DFT results

compound & space group & theory & DOS at the Fermi level (SOC included) [per eV per atom] & atomization energy per atom with SOC [eV per atom] \\
\hline
orthorhombic Pt4 Rh1 V1 & Cmc2_1, no. 36 & r2SCAN & 0.84 & 5.45 \\